Simulation summary

monoclinic Tl3PaGe2Te6 in No. 12 by r2SCAN+rVV10 -> distance to the next valence band 0.37 eV
TlNO3-II in P31 by r²SCAN -> distance to the next valence band 0.00 eV
Rb2NaLiTe2 in Ibam by r2SCAN+rVV10 -> distance to the next valence band 0.00 eV
monoclinic SbB3O6 in No. 5 by r²SCAN -> distance to the next valence band 0.75 eV
α-Zn3P2 in No. 137 by r²SCAN -> distance to the next valence band 0.00 eV
triclinic C8H12N2O3 in No. 2 by r2SCAN+rVV10 -> distance to the next valence band 0.26 eV
orthorhombic Rb5AsS4Cl2 in No. 38 by r2SCAN+rVV10 -> distance to the next valence band 0.05 eV
hexagonal Ca3ReH7 in No. 194 by r²SCAN -> distance to the next valence band 0.00 eV
tetragonal GeO2 in No. 122 by r²SCAN -> distance to the next valence band 0.00 eV
monoclinic K3La2ScS6 in No. 12 by r2SCAN+rVV10 -> distance to the next valence band 0.00 eV
cubic Fr2KHoCl6 in No. 225 by r2SCAN+rVV10 -> distance to the next valence band 0.00 eV
monoclinic C8H16CuIN4S2 in No. 15 by r2SCAN+rVV10 -> distance to the next valence band 0.00 eV
LaBiO2Se in P21/m by r²SCAN -> distance to the next valence band 0.02 eV
cubic Sc3Ga5O12 in No. 230 by r²SCAN -> distance to the next valence band 0.00 eV
monoclinic LiInI4 in No. 14 by r2SCAN+rVV10 -> distance to the next valence band 0.00 eV
monoclinic C10H9BrRu in No. 11 by r2SCAN+rVV10 -> distance to the next valence band 0.00 eV